DFT results

[DFT-PBE] chalcopyrite AlCuTe₂: lattice constant a = 6.096 Å, lattice constant c = 12.11 Å, density = 5.102 g/cm³, mean distance to the nearest neighbour = 2.619 Å, shortest distance between two atoms = 2.604 Å; vs experiment: a = 5.96, c = 11.77 Å (chalcopyrite, 298 K), density 5.5 g/cm³ (chalcopyrite)
[hybrid DFT (HSE06)] Ge2Sb2Te5 in Cm, (010) surface, 6.0 Å film: calculated band gap = 0.69 eV; vs experiment: bulk Ge2Sb2Te5 (amorphous): optical gap 0.7 eV (optical absorption)
[DFT-PBE] PbSeSn₄Te₄ in Fmm2 (remark: doubtful: the k-mesh, or the interpolation on it, may be too coarse): lattice constant a = 6.318 Å, lattice constant b = 6.418 Å
[HSE06@PBE] AsSbSe2Te in R3m, sheet, 2 layers: calculated smallest direct gap = 0.791 eV
[DFT-PBEsol] chalcopyrite ZnSnP2 in I-42d, (110) surface, 7.9 Å film: electron affinity = 4.54 eV; vs experiment: ZnSnP2 (chalcopyrite, I-42d): electron affinity 4.25 eV
[hybrid DFT (HSE06)] ordered TiAl₀.₅Ga₀.₅O₃ in R3: net magnetic moment = 0.20 μB/atom
[PET-OMAD-S+D3(BJ) (machine-learned potential)] ordered Bi₂Se₀.₅S₂.₅ in Pm, 2D sheet, layer count 3: cleavage energy = 0.57 J/m2
[DFT-PBEsol] CGeSi₂ (100) surface in Pmn2₁, d_slab = 6.7 Å: electron affinity = 4.43 eV
[DFT (r2SCAN)] C₂MoSi in P3m1, substitutional Ga on the Si site (site 1 of 2), 12.5% Ga substitution: density of states within about 0.4 eV of the Fermi level = 0.382 states/eV per atom
[r2SCAN+D3(BJ)] AlSe in C2/m, sheet, 5 layers: hole mass (harmonic mean over directions) = 0.746 m_e
[DFT (LDA)] rocksalt NZr (remark: doubtful: it includes the strain energy of another functional's geometry): formation energy = -2.26 eV/atom; vs experiment: formation enthalpy -368.4 kJ/mol (B1)
[DFT-PBEsol] Br₄Cr₄OS₃, 2D sheet (remark: doubtful): electron affinity = 5.25 eV